{"formula": "BaNb7O9 (001) [P4/mmm]/Ba3TiS5 (001) [I4/mcm] stack", "xc": "r2SCAN+rVV10", "shortest nearest-neighbour distance across the interface [Å]": 2.44, "interfacial dipole shift [eV]": -0.730}
{"formula": "rhombohedral potassium lanthanum oxide (KLaO2)", "sg": "R-3m", "case": "partner: Al(001)", "xc": "r²SCAN", "work of adhesion W_ad on Al(001) (r2SCAN) [J/m^2]": 0.98}
{"formula": "BaCa deposited on a-SiO2", "xc": "r2SCAN with HSE06 band edges", "remark": "a learned potential made the glass; doubtful", "Φ_Bp [eV]": 6.40}
{"formula": "BaSiF6 (11-20) [R-3m] with a NaF (100) [Fm-3m] overlayer, lattice match 2", "xc": "r2SCAN+rVV10 with HSE06 band edges", "VBO (film − the substrate) [eV]": 1.00, "CBO (film − the substrate) [eV]": -0.475}
{"formula": "NbIr (101) [P4/mmm]/TiGe2 (001) [Fddd] stack", "xc": "r2SCAN+rVV10", "work per unit area to separate the interface into two free surfaces [J/m^2]": 4.33, "shortest nearest-neighbour distance across the interface [Å]": 2.58, "contact potential difference V_CPD [eV]": -0.161}
{"formula": "HfGe2 (001) [Cmcm] on top of InF3 (01-12) [R-3c]", "xc": "r2SCAN+rVV10 with HSE06 band edges", "remark": "this method failed a lab check: a barrier's change between two metals on one substrate", "Φ_Bn [eV]": 0.557, "Φ_Bp [eV]": 5.88}
{"formula": "Pt2Si (100) [I4/mmm]/CaZrO3 (010) [Pnma] stack, lattice match 4", "xc": "r2SCAN+rVV10", "remark": "this method failed a lab check: work of separation", "work per unit area to separate the interface into two free surfaces [J/m^2]": 1.41}
{"formula": "Bi2O2Se (101) [I4/mmm] with a Nd2O3 (0001) [P-3m1] overlayer", "xc": "r2SCAN+rVV10 with HSE06 band edges", "remark": "4f levels left out", "VBO (film − the substrate) [eV]": -1.04, "CBO (film − the substrate) [eV]": 3.28}
{"formula": "Hg0.6875Cd0.3125Te/Hg0.5625Cd0.4375Te interface, (001) orientation, at the in-plane lattice constant of CdTe", "xc": "HSE06 + spin-orbit coupling", "CBO (second layer − the first layer) [eV]": 0.152, "VBO (first layer − the second layer) [eV]": 0.0587, "calculated band gap E_g of the first layer [eV]": 0.105, "calculated band gap E_g of the second layer [eV]": 0.315}
{"formula": "β-Al1.25In0.25Ga0.5O3/β-Al1.5Ga0.5O3 interface, (010) orientation, at the in-plane lattice constant of β-Al0.5Ga1.5O3", "xc": "a dielectric-dependent hybrid + spin-orbit coupling", "remark": "this method failed a lab check: barrier for holes", "VBO (first layer − the second layer) [eV]": 0.00604}
{"formula": "PtCoO2 (11-20) [R-3m]/CuAlO2 (11-20) [R-3m] stack, lattice match 2", "xc": "r2SCAN+rVV10", "shortest nearest-neighbour distance across the interface [Å]": 1.87, "interfacial dipole shift [eV]": 0.594}
{"formula": "BaTe (100) [Fm-3m]/Sr4P2O (001) [I4/mmm] stack, lattice match 2", "xc": "r2SCAN+rVV10", "work per unit area to separate the interface into two free surfaces [J/m^2]": 0.394, "shortest nearest-neighbour distance across the interface [Å]": 3.34, "interfacial dipole shift [eV]": 0.0165}
{"formula": "MoB (001) [I41/amd] on top of BiF3 (010) [Pnma]", "xc": "r2SCAN+rVV10 with HSE06 band edges", "remark": "this method failed a lab check: a barrier's change between two metals on one substrate", "Φ_Bp [eV]": 4.27}
{"formula": "P6422 TaSi2(10-10) on Fm-3m CaO(100), fit 2", "xc": "r2SCAN+rVV10", "remark": "this method failed a lab check: work of separation", "work per unit area to separate the interface into two free surfaces [J/m^2]": 1.26}
{"formula": "Cu2HgSiS4 (110) [Pmn21] with a ZnGeN2 (100) [Pna21] overlayer", "xc": "r2SCAN+rVV10 with HSE06 band edges", "VBO (film − the substrate) [eV]": -1.22, "CBO (film − the substrate) [eV]": 0.407}
{"formula": "ZrS2/WTeS bilayer", "xc": "HSE06 with r2SCAN's spin-orbit shift", "calculated band gap E_g of the bottom layer [eV]": 1.65, "calculated band gap E_g of the top layer [eV]": 1.98}
{"formula": "tetragonal intermetallic Zr6CuSn2", "sg": "I4/mcm", "xc": "r2SCAN+rVV10", "B_0 [GPa]": 113}
{"formula": "Fm-3m Pt(110) on P63/mmc AgAlO2(10-10)", "xc": "r2SCAN+rVV10", "remark": "this method failed a lab check: work of separation", "work per unit area to separate the interface into two free surfaces [J/m^2]": 1.56}
{"formula": "YB6 (111) [Pm-3m] on top of BaZrO3 (100) [Pm-3m]", "xc": "r2SCAN+rVV10 with HSE06 band edges", "remark": "this method failed a lab check: a barrier's change between two metals on one substrate", "Φ_Bn [eV]": 1.10, "Φ_Bp [eV]": 3.58}
{"formula": "Sc2C (0001) [P-3m1] on top of CaF2 (111) [Fm-3m]", "xc": "r2SCAN+rVV10 with HSE06 band edges", "remark": "this method failed a lab check: a barrier's change between two metals on one substrate", "Φ_Bn [eV]": 1.53, "Φ_Bp [eV]": 7.97}
{"formula": "YVO4 (100) [I41/amd]/CaCrO4 (100) [I41/amd] stack", "xc": "r2SCAN+rVV10", "work per unit area to separate the interface into two free surfaces [J/m^2]": 1.24, "shortest nearest-neighbour distance across the interface [Å]": 2.31, "interfacial dipole shift [eV]": 0.451}
{"formula": "Ag2SiS3 (10-1) [P21/c] with a ZnO (0001)A [P63mc] overlayer", "xc": "r2SCAN+rVV10 with HSE06 band edges", "VBO (film − the substrate) [eV]": -1.13, "CBO (film − the substrate) [eV]": -1.12}
{"formula": "tetragonal LiCa2YHf3ZrO12(100) surface", "sg": "P41", "xc": "r²SCAN", "surface energy per unit area [J/m^2]": 1.29}
{"formula": "Fm-3m CaF2(111) on R-3m RbLaO2(0001)", "xc": "r2SCAN+rVV10 with HSE06 band edges", "VBO (film − the substrate) [eV]": -7.30, "CBO (film − the substrate) [eV]": -2.55}